Relaxed structures from a DFT study of these cases, among others:
- the reaction Cr(CH3)* + F* + CH4(g) → Cr(CH3)2* + HF(g) at a top Cr atom (originally bonded to 5 F) on CrF3(01-12) at its fivefold site
- the reaction Cr(CH3)2* + F* → Cr vacancy + CrF(CH3)2(g) at a top Cr atom (originally bonded to 5 F) on CrF3(01-12) at its fivefold site
- the reaction Cr* + 3 F* → Cr vacancy + CrF3(g) at a top Cr atom (originally bonded to 5 F) on CrF3(01-12) at its fivefold site
- the reaction Cr* + 3 F* + 2 CH4(g) → Cr vacancy + CrF(CH3)2(g) + 2 HF(g) at a top Cr atom (originally bonded to 5 F) on CrF3(01-12) at its fivefold site
- the vacancy left by removing a top Cr atom (originally bonded to 5 F) and 3 F on CrF3(01-12) at its fivefold site
- the etch reaction CrF3(s) + 2 CH4(g) → CrF(CH3)2(g) + 2 HF(g) of bulk CrF3 (R-3c)
- the reaction Cr(CH3)* + F* + Al(CH3)3(g) → Cr(CH3)2* + AlF(CH3)2(g) at a top Cr atom (originally bonded to 5 F) on CrF3(01-12) at its fivefold site
- the reaction Cr* + 3 F* + 2 Al(CH3)3(g) → Cr vacancy + CrF(CH3)2(g) + 2 AlF(CH3)2(g) at a top Cr atom (originally bonded to 5 F) on CrF3(01-12) at its fivefold site

They can include metastable forms and reference structures, such as a clean host or a free molecule. Learned potentials proposed many of the starting structures, and made any amorphous part.

A slab (C2Cr30F88H6), relaxed in r2SCAN+rVV10 with the first 35 atoms held:
126
Lattice="11.023 0 0 0.7029 11.5167 0 0 0 30" pbc="T T F"
F 10.505 0.51 6
F 6.237 2.813 6
F 1.968 5.116 6
F 8.722 7.419 6
F 4.454 9.723 6
F 7.786 0.97 7.193
F 1.768 1.295 7.165
F 3.517 3.273 7.193
F 8.522 3.598 7.165
F 10.272 5.576 7.193
F 4.253 5.902 7.165
F 6.003 7.88 7.193
F 11.008 8.205 7.165
F 1.734 10.183 7.193
F 6.739 10.508 7.166
Cr 0.154 0.328 7.63
Cr 6.909 2.632 7.63
Cr 2.64 4.935 7.63
Cr 9.395 7.238 7.63
Cr 5.126 9.542 7.63
Cr 3.521 1.508 7.804
Cr 10.276 3.811 7.804
Cr 6.007 6.115 7.804
Cr 1.739 8.418 7.804
Cr 8.493 10.721 7.804
F 5.362 1.619 8.185
F 10.344 1.972 8.191
F 1.093 3.922 8.186
F 6.075 4.276 8.191
F 7.848 6.226 8.186
F 1.807 6.579 8.191
F 3.579 8.529 8.186
F 8.561 8.882 8.191
F 10.333 10.832 8.186
F 4.292 11.186 8.191
F 0.868 0.167 9.479
F 3.021 1.971 9.516
F 7.622 2.47 9.48
F 9.785 4.261 9.525
F 3.34 4.773 9.459
F 5.545 6.581 9.526
F 10.099 7.075 9.478
F 1.228 8.899 9.508
F 5.843 9.381 9.481
F 8.007 11.184 9.523
F 4.613 0.175 10.748
F 0.99 5.093 10.74
F 2.836 7.123 10.719
F 9.556 0.486 10.783
F 0.35 2.486 10.785
F 5.295 2.777 10.789
F 7.111 4.793 10.802
F 7.764 7.392 10.822
F 9.586 9.402 10.768
F 3.503 9.716 10.75
Cr 0.379 0.639 11.217
Cr 7.142 2.941 11.225
Cr 9.613 7.547 11.22
Cr 5.343 9.848 11.218
Cr 3.749 1.793 11.287
Cr 10.52 4.11 11.322
Cr 2.831 5.268 11.265
Cr 6.215 6.391 11.337
Cr 1.975 8.702 11.269
Cr 8.725 11.008 11.31
F 11.435 7.731 11.749
F 2.196 0.791 11.773
F 7.145 1.113 11.774
F 8.956 3.1 11.777
F 2.864 3.388 11.758
F 4.681 5.403 11.755
F 9.624 5.73 11.78
F 5.336 8.03 11.768
F 7.161 10.021 11.773
F 1.099 10.334 11.77
F 2.325 5.8 12.915
F 10.889 1.136 13.034
F 4.44 1.463 13.029
F 6.62 3.432 13.029
F 9.066 8.087 13.006
F 2.682 8.629 13.026
F 4.805 10.339 13.042
F 11.177 3.954 13.082
F 6.766 6.217 13.137
F 9.391 10.863 13.07
F 4.136 3.794 14.109
F 8.25 1.718 14.344
F 10.701 6.377 14.334
F 6.341 8.566 14.339
F 11.32 8.908 14.273
F 8.824 4.294 14.376
F 7.046 11.115 14.388
F 2.142 1.935 14.47
F 2.121 10.882 14.537
H 2.002 4.804 14.551
Cr 0.504 1.038 14.742
Cr 7.308 3.302 14.721
Cr 9.74 7.93 14.703
Cr 5.464 10.165 14.746
Cr 4.046 2.086 14.79
Cr 2.121 9.014 14.809
Cr 10.746 4.545 14.937
F 4.48 6.464 14.878
Cr 8.887 11.381 14.909
Cr 6.365 6.761 15.005
F 5.885 2.198 15.273
F 8.285 6.924 15.265
F 10.064 0.056 15.365
F 4.011 0.242 15.442
F 10.808 2.623 15.399
F 3.955 9.202 15.351
F 8.972 9.509 15.388
F 6.383 4.821 15.49
C 1.754 4.917 15.609
Cr 3.888 4.876 15.857
H 1.551 5.902 16.015
H 1.67 4.083 16.297
F 3.721 2.971 16.433
F 1.618 8.494 16.423
F 7.693 0.346 16.546
F 10.135 4.992 16.557
F 6.15 7.381 16.657
C 3.902 5.623 17.711
H 3.639 6.683 17.718
H 4.93 5.516 18.075
H 3.224 5.061 18.357

A slab (C2Cr30F88H6), relaxed in r2SCAN+rVV10 with the first 35 atoms held:
126
Lattice="11.023 0 0 0.7029 11.5167 0 0 0 30" pbc="T T F"
F 10.505 0.51 6
F 6.237 2.813 6
F 1.968 5.116 6
F 8.722 7.419 6
F 4.454 9.723 6
F 7.786 0.97 7.193
F 1.768 1.295 7.165
F 3.517 3.273 7.193
F 8.522 3.598 7.165
F 10.272 5.576 7.193
F 4.253 5.902 7.165
F 6.003 7.88 7.193
F 11.008 8.205 7.165
F 1.734 10.183 7.193
F 6.739 10.508 7.166
Cr 0.154 0.328 7.63
Cr 6.909 2.632 7.63
Cr 2.64 4.935 7.63
Cr 9.395 7.238 7.63
Cr 5.126 9.542 7.63
Cr 3.521 1.508 7.804
Cr 10.276 3.811 7.804
Cr 6.007 6.115 7.804
Cr 1.739 8.418 7.804
Cr 8.493 10.721 7.804
F 5.362 1.619 8.185
F 10.344 1.972 8.191
F 1.093 3.922 8.186
F 6.075 4.276 8.191
F 7.848 6.226 8.186
F 1.807 6.579 8.191
F 3.579 8.529 8.186
F 8.561 8.882 8.191
F 10.333 10.832 8.186
F 4.292 11.186 8.191
F 0.892 0.164 9.461
F 3.054 1.958 9.536
F 7.584 2.487 9.493
F 9.781 4.261 9.523
F 3.318 4.793 9.502
F 5.522 6.573 9.522
F 10.113 7.065 9.467
F 1.222 8.896 9.5
F 5.852 9.392 9.47
F 7.999 11.185 9.513
F 9.575 0.47 10.739
F 0.973 5.071 10.739
F 2.829 7.108 10.736
F 3.521 9.738 10.711
F 4.639 0.216 10.803
F 0.37 2.476 10.781
F 5.263 2.815 10.805
F 7.082 4.785 10.845
F 7.782 7.367 10.807
F 9.595 9.375 10.761
Cr 0.395 0.619 11.203
Cr 9.641 7.527 11.208
Cr 5.357 9.877 11.21
Cr 7.101 2.922 11.264
Cr 10.501 4.069 11.302
Cr 2.789 5.275 11.288
Cr 6.209 6.407 11.313
Cr 2.001 8.721 11.258
Cr 8.745 10.999 11.284
Cr 3.748 1.817 11.358
F 8.961 3.023 11.7
F 11.46 7.722 11.732
F 5.351 8.048 11.749
F 7.188 9.995 11.744
F 1.096 10.321 11.748
F 2.201 0.787 11.786
F 7.14 1.083 11.752
F 2.841 3.426 11.813
F 4.635 5.472 11.825
F 9.654 5.708 11.758
F 2.78 8.654 12.945
F 10.915 1.066 13.007
F 2.143 5.736 12.983
F 9.153 7.947 13.049
F 4.863 10.383 13.017
F 9.469 10.838 13.008
F 4.374 1.699 13.131
F 6.503 3.336 13.06
F 11.141 3.923 13.111
F 6.812 6.278 13.096
F 8.677 4.363 13.801
H 4.409 4.669 14.107
F 7.149 11.19 14.215
F 8.185 1.702 14.318
H 2.824 3.766 14.275
F 11.531 8.512 14.349
F 6.48 8.603 14.315
F 2.19 10.791 14.433
F 2.12 1.806 14.555
Cr 0.534 0.838 14.717
F 10.608 6.091 14.741
Cr 9.833 7.84 14.744
Cr 5.61 10.245 14.697
Cr 7.362 3.366 14.758
Cr 10.256 4.126 14.814
C 3.666 4.244 14.767
Cr 2.374 8.92 14.845
Cr 8.944 11.36 14.842
Cr 6.483 6.804 14.943
F 3.103 7.178 14.937
Cr 4.015 2.136 15.072
F 10.481 2.292 15.182
Cr 2.127 5.595 15.203
F 6.468 4.958 15.329
F 9.065 9.448 15.269
F 10.812 11.337 15.308
F 8.295 6.94 15.397
F 4.16 9.325 15.384
F 4.193 0.229 15.456
F 5.893 2.413 15.482
F 0.889 4.175 15.667
H 3.833 4.209 15.842
F 8.792 3.861 16.091
F 7.686 0.183 16.488
F 5.773 7.257 16.483
F 1.78 9.049 16.518
F 3.502 2.329 16.771
C 2.329 5.843 17.18
H 3.249 6.376 17.418
H 1.474 6.481 17.451
H 2.264 4.896 17.716

A slab (C2Cr30F88H6, net moment 1.4 μB), relaxed in r2SCAN+rVV10 with the first 35 atoms held:
126
Lattice="11.023 0 0 0.7029 11.5167 0 0 0 30" pbc="T T F"
F 10.505 0.51 6
F 6.237 2.813 6
F 1.968 5.116 6
F 8.722 7.419 6
F 4.454 9.723 6
F 7.786 0.97 7.193
F 1.768 1.295 7.165
F 3.517 3.273 7.193
F 8.522 3.598 7.165
F 10.272 5.576 7.193
F 4.253 5.902 7.165
F 6.003 7.88 7.193
F 11.008 8.205 7.165
F 1.734 10.183 7.193
F 6.739 10.508 7.166
Cr 0.154 0.328 7.63
Cr 6.909 2.632 7.63
Cr 2.64 4.935 7.63
Cr 9.395 7.238 7.63
Cr 5.126 9.542 7.63
Cr 3.521 1.508 7.804
Cr 10.276 3.811 7.804
Cr 6.007 6.115 7.804
Cr 1.739 8.418 7.804
Cr 8.493 10.721 7.804
F 5.362 1.619 8.185
F 10.344 1.972 8.191
F 1.093 3.922 8.186
F 6.075 4.276 8.191
F 7.848 6.226 8.186
F 1.807 6.579 8.191
F 3.579 8.529 8.186
F 8.561 8.882 8.191
F 10.333 10.832 8.186
F 4.292 11.186 8.191
F 0.853 0.176 9.479
F 3.039 1.968 9.524
F 7.62 2.467 9.482
F 9.764 4.278 9.511
F 3.334 4.777 9.469
F 5.52 6.581 9.522
F 10.105 7.078 9.474
F 1.238 8.889 9.516
F 5.839 9.38 9.482
F 8.005 11.185 9.522
F 2.838 7.115 10.744
F 4.63 0.184 10.778
F 9.546 0.491 10.781
F 0.342 2.496 10.774
F 5.294 2.796 10.787
F 7.11 4.794 10.775
F 0.995 5.085 10.763
F 7.764 7.398 10.764
F 9.584 9.4 10.77
F 3.506 9.699 10.784
Cr 0.369 0.644 11.248
Cr 7.134 2.94 11.221
Cr 9.607 7.549 11.221
Cr 5.352 9.853 11.223
Cr 3.753 1.8 11.311
Cr 10.499 4.107 11.277
Cr 2.841 5.265 11.289
Cr 6.234 6.401 11.296
Cr 1.965 8.694 11.283
Cr 8.729 11.009 11.311
F 2.209 0.789 11.75
F 7.142 1.119 11.781
F 8.942 3.117 11.777
F 2.895 3.403 11.81
F 4.709 5.42 11.796
F 9.612 5.72 11.768
F 11.429 7.717 11.765
F 5.363 8.026 11.781
F 7.167 10.013 11.771
F 1.084 10.313 11.751
F 10.888 1.121 13.013
F 6.65 3.476 13.044
F 2.381 5.741 12.962
F 9.06 8.008 13.004
F 4.824 10.352 13.033
F 4.46 1.649 13.071
F 11.094 3.929 13.059
F 6.888 6.242 13.087
F 2.669 8.516 13.06
F 9.38 10.835 13.064
F 2.189 10.823 14.2
F 2.126 1.938 14.272
F 11.331 8.941 14.315
F 8.215 1.702 14.362
F 6.395 8.553 14.37
F 7.061 11.135 14.392
F 10.75 6.273 14.469
Cr 7.303 3.28 14.748
F 8.918 4.288 14.709
Cr 9.808 7.91 14.744
Cr 5.48 10.19 14.742
Cr 0.616 0.905 14.803
Cr 2.148 9.015 14.78
Cr 3.912 2.147 14.872
Cr 10.837 4.408 14.858
Cr 6.512 6.741 14.92
Cr 8.919 11.351 14.91
F 1.711 4.366 15.115
F 5.792 2.381 15.345
F 6.445 4.872 15.344
F 3.984 9.175 15.324
F 10.769 11.466 15.324
F 10.812 2.58 15.36
F 8.3 6.901 15.418
F 8.965 9.476 15.399
F 4.058 0.187 15.489
F 1.839 7.753 15.997
F 1.337 0.654 16.432
F 5.657 7.11 16.426
F 3.416 3.099 16.536
F 7.715 0.335 16.551
F 11.043 4.827 16.739
Cr 1.852 4.086 16.939
H 3.502 5.946 17.224
H 0.182 2.368 17.882
C 2.728 5.548 17.884
C 1.106 2.813 18.24
H 2 6.308 18.162
H 1.859 2.064 18.472
H 3.182 5.048 18.746
H 0.914 3.526 19.053

A slab (C2Cr30F88H6), relaxed in r2SCAN+rVV10 with the first 35 atoms held:
126
Lattice="11.023 0 0 0.7029 11.5167 0 0 0 30" pbc="T T F"
F 10.505 0.51 6
F 6.237 2.813 6
F 1.968 5.116 6
F 8.722 7.419 6
F 4.454 9.723 6
F 7.786 0.97 7.193
F 1.768 1.295 7.165
F 3.517 3.273 7.193
F 8.522 3.598 7.165
F 10.272 5.576 7.193
F 4.253 5.902 7.165
F 6.003 7.88 7.193
F 11.008 8.205 7.165
F 1.734 10.183 7.193
F 6.739 10.508 7.166
Cr 0.154 0.328 7.63
Cr 6.909 2.632 7.63
Cr 2.64 4.935 7.63
Cr 9.395 7.238 7.63
Cr 5.126 9.542 7.63
Cr 3.521 1.508 7.804
Cr 10.276 3.811 7.804
Cr 6.007 6.115 7.804
Cr 1.739 8.418 7.804
Cr 8.493 10.721 7.804
F 5.362 1.619 8.185
F 10.344 1.972 8.191
F 1.093 3.922 8.186
F 6.075 4.276 8.191
F 7.848 6.226 8.186
F 1.807 6.579 8.191
F 3.579 8.529 8.186
F 8.561 8.882 8.191
F 10.333 10.832 8.186
F 4.292 11.186 8.191
F 0.887 0.164 9.466
F 3.017 1.976 9.52
F 7.591 2.485 9.488
F 9.806 4.272 9.524
F 3.309 4.78 9.503
F 5.515 6.569 9.516
F 10.121 7.077 9.463
F 1.257 8.879 9.522
F 5.835 9.386 9.479
F 7.99 11.188 9.508
F 9.568 0.48 10.748
F 4.615 0.198 10.764
F 0.376 2.487 10.783
F 5.261 2.795 10.773
F 7.105 4.787 10.822
F 1.007 5.085 10.821
F 2.833 7.089 10.792
F 7.771 7.397 10.755
F 9.594 9.399 10.75
F 3.502 9.71 10.785
Cr 0.384 0.629 11.203
Cr 9.616 7.545 11.201
Cr 5.346 9.859 11.22
Cr 3.739 1.803 11.278
Cr 7.106 2.934 11.258
Cr 10.505 4.088 11.322
Cr 2.849 5.25 11.307
Cr 6.232 6.407 11.31
Cr 1.977 8.691 11.315
Cr 8.73 11.01 11.284
F 7.117 1.092 11.747
F 8.962 3.024 11.683
F 9.63 5.724 11.733
F 5.344 8.04 11.746
F 7.171 10.016 11.749
F 2.204 0.8 11.773
F 2.871 3.388 11.811
F 4.694 5.404 11.777
F 11.43 7.712 11.764
F 1.087 10.325 11.752
F 10.923 1.156 13
F 6.477 3.318 13.048
F 9.073 8.053 12.991
F 4.828 10.408 13.025
F 9.412 10.878 13.022
F 4.406 1.587 13.086
F 11.155 3.958 13.111
F 2.372 5.689 13.067
F 6.89 6.306 13.053
F 2.656 8.529 13.056
F 8.642 4.388 13.754
F 6.433 8.675 14.23
F 2.221 10.892 14.211
F 8.208 1.757 14.32
F 7.058 11.239 14.312
F 3.906 3.925 14.439
F 4.572 6.628 14.374
F 11.348 8.792 14.366
F 10.455 6.196 14.528
Cr 0.538 0.885 14.698
F 2.185 1.908 14.698
Cr 7.392 3.444 14.734
Cr 9.714 7.914 14.704
Cr 5.529 10.221 14.715
Cr 4.096 2.125 14.816
Cr 10.301 4.248 14.851
H 1.589 4.335 14.867
Cr 6.377 6.849 14.881
Cr 2.169 9.07 14.886
Cr 8.9 11.419 14.854
Cr 3.098 5.617 15.044
F 10.793 11.423 15.236
F 10.627 2.387 15.268
F 6.463 4.987 15.315
F 4.041 9.289 15.326
F 8.954 9.53 15.297
F 5.832 2.42 15.445
F 8.24 7.005 15.373
F 4.115 0.329 15.463
F 2.217 7.272 15.478
C 1.064 4.535 15.815
F 8.767 3.905 16.076
H 1.063 5.555 16.185
F 7.706 0.316 16.508
F 5.956 7.497 16.493
F 1.679 9.748 16.468
H 1.329 3.811 16.578
C 3.747 5.273 16.93
H 4.767 5.636 17.043
H 3.717 4.2 17.163
H 3.101 5.798 17.636

A slab (C2Cr30F88H6), relaxed in r2SCAN+rVV10 with the first 35 atoms held:
126
Lattice="11.023 0 0 0.7029 11.5167 0 0 0 30" pbc="T T F"
F 10.505 0.51 6
F 6.237 2.813 6
F 1.968 5.116 6
F 8.722 7.419 6
F 4.454 9.723 6
F 7.786 0.97 7.193
F 1.768 1.295 7.165
F 3.517 3.273 7.193
F 8.522 3.598 7.165
F 10.272 5.576 7.193
F 4.253 5.902 7.165
F 6.003 7.88 7.193
F 11.008 8.205 7.165
F 1.734 10.183 7.193
F 6.739 10.508 7.166
Cr 0.154 0.328 7.63
Cr 6.909 2.632 7.63
Cr 2.64 4.935 7.63
Cr 9.395 7.238 7.63
Cr 5.126 9.542 7.63
Cr 3.521 1.508 7.804
Cr 10.276 3.811 7.804
Cr 6.007 6.115 7.804
Cr 1.739 8.418 7.804
Cr 8.493 10.721 7.804
F 5.362 1.619 8.185
F 10.344 1.972 8.191
F 1.093 3.922 8.186
F 6.075 4.276 8.191
F 7.848 6.226 8.186
F 1.807 6.579 8.191
F 3.579 8.529 8.186
F 8.561 8.882 8.191
F 10.333 10.832 8.186
F 4.292 11.186 8.191
F 0.865 0.179 9.475
F 3.027 1.985 9.518
F 7.592 2.487 9.488
F 9.818 4.268 9.53
F 3.301 4.788 9.513
F 5.513 6.565 9.518
F 10.124 7.07 9.46
F 1.26 8.866 9.525
F 5.831 9.377 9.473
F 7.978 11.199 9.498
F 9.583 9.39 10.73
F 4.619 0.194 10.759
F 9.559 0.501 10.756
F 0.383 2.491 10.794
F 5.271 2.799 10.778
F 7.111 4.786 10.817
F 1.011 5.09 10.841
F 2.836 7.09 10.807
F 7.769 7.391 10.752
F 3.493 9.701 10.813
Cr 0.376 0.639 11.232
Cr 9.612 7.538 11.193
Cr 5.349 9.854 11.212
Cr 3.746 1.805 11.278
Cr 7.114 2.934 11.26
Cr 10.512 4.084 11.336
Cr 2.851 5.249 11.325
Cr 6.233 6.4 11.309
Cr 1.961 8.682 11.314
Cr 8.731 11.01 11.263
F 2.215 0.796 11.736
F 7.119 1.09 11.745
F 8.967 3.026 11.692
F 9.631 5.722 11.74
F 5.345 8.034 11.745
F 7.174 10.005 11.725
F 1.029 10.3 11.687
F 2.882 3.39 11.824
F 4.698 5.401 11.788
F 11.423 7.704 11.772
F 10.989 1.178 13.042
F 9.095 8.039 12.988
F 4.838 10.406 13.013
F 9.426 10.858 12.986
F 4.423 1.611 13.087
F 6.498 3.333 13.054
F 11.176 3.937 13.121
F 2.385 5.689 13.094
F 6.893 6.287 13.054
F 2.614 8.439 13.093
F 8.689 4.364 13.789
F 2.247 10.831 13.798
F 6.449 8.668 14.19
F 7.066 11.248 14.203
F 8.219 1.748 14.318
F 4.578 6.652 14.398
F 11.374 8.84 14.468
F 3.852 3.949 14.561
F 10.477 6.152 14.572
Cr 0.622 0.671 14.75
F 2.232 1.781 14.698
Cr 7.41 3.435 14.744
Cr 9.736 7.877 14.696
Cr 5.581 10.231 14.684
Cr 4.101 2.124 14.826
Cr 2.212 9.218 14.796
Cr 8.886 11.395 14.801
Cr 10.351 4.122 14.881
H 1.617 4.326 14.868
Cr 6.396 6.851 14.874
Cr 3.075 5.708 15.099
F 8.928 9.491 15.243
F 10.74 11.351 15.161
F 10.767 2.264 15.349
F 6.491 4.995 15.338
F 4.05 9.339 15.283
F 8.261 6.977 15.353
F 4.197 0.324 15.459
F 5.842 2.441 15.451
F 2.253 7.453 15.554
C 1.108 4.521 15.821
F 8.805 3.803 16.094
F 1.893 10.69 16.086
H 1.042 5.552 16.158
F 7.634 0.246 16.454
F 6.002 7.565 16.472
H 1.413 3.832 16.599
C 3.718 5.449 16.997
H 4.667 5.97 17.122
H 3.849 4.386 17.219
H 2.983 5.87 17.686

A slab (C2Cr30F88H6, net moment 0.1 μB), relaxed in r2SCAN+rVV10 with the first 35 atoms held:
126
Lattice="11.023 0 0 0.7029 11.5167 0 0 0 30" pbc="T T F"
F 10.505 0.51 6
F 6.237 2.813 6
F 1.968 5.116 6
F 8.722 7.419 6
F 4.454 9.723 6
F 7.786 0.97 7.193
F 1.768 1.295 7.165
F 3.517 3.273 7.193
F 8.522 3.598 7.165
F 10.272 5.576 7.193
F 4.253 5.902 7.165
F 6.003 7.88 7.193
F 11.008 8.205 7.165
F 1.734 10.183 7.193
F 6.739 10.508 7.166
Cr 0.154 0.328 7.63
Cr 6.909 2.632 7.63
Cr 2.64 4.935 7.63
Cr 9.395 7.238 7.63
Cr 5.126 9.542 7.63
Cr 3.521 1.508 7.804
Cr 10.276 3.811 7.804
Cr 6.007 6.115 7.804
Cr 1.739 8.418 7.804
Cr 8.493 10.721 7.804
F 5.362 1.619 8.185
F 10.344 1.972 8.191
F 1.093 3.922 8.186
F 6.075 4.276 8.191
F 7.848 6.226 8.186
F 1.807 6.579 8.191
F 3.579 8.529 8.186
F 8.561 8.882 8.191
F 10.333 10.832 8.186
F 4.292 11.186 8.191
F 7.648 2.426 9.433
F 0.837 0.135 9.477
F 9.708 4.321 9.468
F 3.324 4.826 9.524
F 5.521 6.576 9.522
F 10.083 7.1 9.489
F 1.261 8.874 9.532
F 5.807 9.409 9.495
F 8.016 11.145 9.531
F 3.125 1.985 9.558
F 0.335 2.457 10.645
F 7.117 4.787 10.694
F 1.01 5.107 10.688
F 9.537 0.457 10.774
F 5.302 2.814 10.831
F 7.762 7.366 10.799
F 3.488 9.683 10.802
F 4.659 0.201 10.913
F 2.827 7.097 10.863
F 9.586 9.38 10.888
Cr 0.345 0.636 11.222
Cr 7.182 2.943 11.167
Cr 10.516 4.08 11.174
Cr 3.787 1.817 11.34
Cr 2.809 5.247 11.302
Cr 6.234 6.362 11.324
Cr 9.597 7.512 11.267
Cr 1.951 8.707 11.316
Cr 5.334 9.825 11.28
Cr 8.703 11.006 11.349
F 2.219 0.794 11.574
F 7.119 1.13 11.734
F 9.008 3.06 11.676
F 11.445 7.668 11.729
F 2.848 3.397 11.751
F 4.643 5.408 11.797
F 9.658 5.666 11.756
F 5.357 7.99 11.781
F 7.16 9.986 11.777
F 1.101 10.331 11.815
F 0.286 3.806 12.829
F 6.798 3.525 12.903
F 10.769 1.091 13.013
F 2.144 5.59 13.142
F 6.926 6.147 13.051
F 9.077 7.848 13.082
F 2.636 8.562 13.12
F 4.781 10.233 13.06
F 9.29 10.998 13.125
F 4.522 1.94 13.381
F 2.064 0.908 13.888
F 11.302 8.496 14.142
F 2.61 3.319 14.378
Cr 1.108 4.465 14.379
F 5.034 4.787 14.421
F 7.069 10.374 14.421
Cr 5.957 3.098 14.503
F 7.043 1.514 14.599
F 10.743 5.881 14.662
F 5.741 7.889 14.658
Cr 0.383 1.053 14.806
Cr 1.963 8.881 14.828
Cr 9.747 7.704 14.853
Cr 5.355 9.76 14.88
F 1.35 10.683 14.912
Cr 3.329 1.666 15.006
Cr 6.439 6.07 14.989
Cr 8.631 11.306 14.994
F 11.153 2.948 15.089
F 7.185 4.259 15.319
F 9.259 9.47 15.302
F 4.191 0.044 15.428
F 9.637 0.715 15.429
F 8.156 6.876 15.432
F 2.045 7.245 15.608
F 3.623 9.312 15.581
F 4.759 2.567 15.906
F 1.708 4.827 16.142
F 1.843 1.346 16.195
F 10.567 7.695 16.588
F 5.862 6.139 16.657
F 8.047 11.395 16.661
H 9.622 4.65 16.873
Cr 0.642 6.18 16.919
C 10.26 5.014 17.685
H 10.726 4.168 18.196
H 2.491 7.25 18.297
H 9.66 5.596 18.388
C 1.611 6.663 18.568
H 1.914 5.738 19.065
H 0.94 7.233 19.215

A slab (C2Cr30F88H6, net moment 0.2 μB), relaxed in r2SCAN+rVV10 with the first 35 atoms held:
126
Lattice="11.023 0 0 0.7029 11.5167 0 0 0 30" pbc="T T F"
F 10.505 0.51 6
F 6.237 2.813 6
F 1.968 5.116 6
F 8.722 7.419 6
F 4.454 9.723 6
F 7.786 0.97 7.193
F 1.768 1.295 7.165
F 3.517 3.273 7.193
F 8.522 3.598 7.165
F 10.272 5.576 7.193
F 4.253 5.902 7.165
F 6.003 7.88 7.193
F 11.008 8.205 7.165
F 1.734 10.183 7.193
F 6.739 10.508 7.166
Cr 0.154 0.328 7.63
Cr 6.909 2.632 7.63
Cr 2.64 4.935 7.63
Cr 9.395 7.238 7.63
Cr 5.126 9.542 7.63
Cr 3.521 1.508 7.804
Cr 10.276 3.811 7.804
Cr 6.007 6.115 7.804
Cr 1.739 8.418 7.804
Cr 8.493 10.721 7.804
F 5.362 1.619 8.185
F 10.344 1.972 8.191
F 1.093 3.922 8.186
F 6.075 4.276 8.191
F 7.848 6.226 8.186
F 1.807 6.579 8.191
F 3.579 8.529 8.186
F 8.561 8.882 8.191
F 10.333 10.832 8.186
F 4.292 11.186 8.191
F 0.824 0.14 9.475
F 3.049 2.01 9.5
F 7.614 2.48 9.492
F 9.726 4.287 9.493
F 3.346 4.818 9.506
F 5.533 6.572 9.53
F 10.083 7.092 9.493
F 1.242 8.878 9.526
F 5.855 9.373 9.465
F 8.027 11.162 9.534
F 4.673 0.195 10.75
F 0.335 2.463 10.702
F 1.009 5.098 10.678
F 3.519 9.678 10.742
F 9.549 0.488 10.782
F 5.294 2.811 10.769
F 7.095 4.793 10.795
F 2.833 7.094 10.799
F 7.777 7.373 10.846
F 9.601 9.384 10.845
Cr 0.363 0.63 11.235
Cr 10.515 4.087 11.225
Cr 5.363 9.855 11.213
Cr 3.776 1.79 11.266
Cr 7.136 2.943 11.252
Cr 2.817 5.25 11.269
Cr 6.222 6.392 11.33
Cr 9.632 7.528 11.272
Cr 1.979 8.71 11.286
Cr 8.739 11.009 11.344
F 2.245 0.698 11.535
F 2.859 3.399 11.719
F 7.141 1.116 11.775
F 8.966 3.121 11.776
F 4.638 5.441 11.831
F 9.675 5.692 11.775
F 11.471 7.695 11.769
F 5.352 8.026 11.772
F 7.178 10.003 11.776
F 1.113 10.32 11.797
F 0.365 3.904 12.865
F 10.82 1.1 13.037
F 4.479 1.709 13.044
F 6.538 3.449 13.025
F 4.827 10.352 12.979
F 2.203 5.713 13.09
F 6.847 6.195 13.101
F 9.207 7.898 13.104
F 2.706 8.544 13.052
F 9.443 10.908 13.081
F 2.093 1.632 13.671
F 6.499 8.513 14.279
F 11.415 8.865 14.318
F 7.168 11.064 14.339
F 3.01 3.719 14.411
Cr 1.275 4.581 14.376
F 7.931 1.68 14.462
F 2.026 10.931 14.585
Cr 3.595 1.941 14.745
F 10.953 6.073 14.657
Cr 5.596 10.123 14.714
Cr 0.642 1.208 14.755
Cr 7.015 3.293 14.811
F 8.573 4.136 14.767
Cr 2.212 9.047 14.786
Cr 9.925 7.822 14.864
Cr 6.567 6.742 14.957
Cr 8.96 11.385 14.956
F 0.299 3.073 15.125
F 4.075 0.192 15.299
F 4.025 9.208 15.32
F 9.109 9.462 15.301
F 5.307 2.492 15.417
F 6.203 4.929 15.38
F 8.373 6.842 15.405
F 10.076 0.432 15.5
F 2.134 7.473 15.699
F 2.127 1.609 16.041
F 1.852 5.001 16.133
F 5.836 7.307 16.462
F 7.648 0.166 16.601
F 10.619 7.824 16.636
H 9.763 4.788 16.818
Cr 0.759 6.334 16.924
C 10.393 5.114 17.652
H 10.868 4.247 18.117
H 9.791 5.653 18.388
H 2.616 7.317 18.364
C 1.693 6.785 18.609
H 1.922 5.861 19.144
H 1.036 7.411 19.218
